Within RPBE-D3//r2SCAN+rVV10, EtOH adsorbed on α-quartz SiO2(0001) with 9.7 geminal silanols per nm² (non-dissociative adsorption, θ = 0.70 nm⁻²) (remark: the same calculation in r2SCAN+rVV10 missed its lab check) is found to have an adsorption energy (negative if bound) of -0.55 eV.
HBr on Br/Mo(110) at an Br precoverage of 3.6 atoms/nm² (cell cross-section 1.12 nm^2) was studied in r2SCAN+rVV10//rev-vdW-DF2 (remark: the same calculation in rev-vdW-DF2 missed its lab check on clean surfaces), where its adsorption energy (negative if bound) equals -0.61 eV and its change in adsorption energy from the clean surface (positive if weaker) equals -0.03 eV.
Within r2SCAN+rVV10, benzene adsorbed on bare monoclinic ZrO2(-111) (non-dissociative adsorption, θ = 0.75 nm⁻²) is found to have an adsorption energy (negative if bound) of -0.90 eV.
Within rev-vdW-DF2, SO2 adsorbed on bare Ru(0001) (coverage 0.99 per nm², intact) (remark: the same calculation in r2SCAN+rVV10 missed its lab check) is found to have an adsorption energy (negative if bound) of -2.21 eV.
Within r2SCAN+rVV10, adsorbed PH3 on Si(111):Cl with every surface Si site bearing one Cl (non-dissociative adsorption, θ = 0.87 nm⁻²) (remark: not checked against measurements) is found to have an adsorption energy (negative if bound) of -0.14 eV.
Within HSE06-D3//r2SCAN+rVV10, N2 adsorbed on amorphous HfO2 with 6.7 OH per nm² (coverage 0.84 per nm², intact) (remark: not checked against measurements; one small patch, and a learned potential made the glass) is found to have an adsorption energy (negative if bound) of -0.30 eV.
Within rev-vdW-DF2//r2SCAN+rVV10, AlMe2Cl adsorbed on bare monoclinic WO3(001) (non-dissociative adsorption, θ = 0.92 nm⁻²) (remark: not checked against measurements; counts from the monomer, though the vapour can be largely dimers; at best metastable, as a reacted form is lower in r2SCAN+rVV10) is found to have an adsorption energy (negative if bound) of -1.54 eV.
Within r2SCAN+rVV10, adsorbed H2S on Ge(110):H with every surface Ge site bearing one H (non-dissociative adsorption, θ = 0.74 nm⁻²) (remark: not checked against measurements) is found to have an adsorption energy (negative if bound) of -0.15 eV.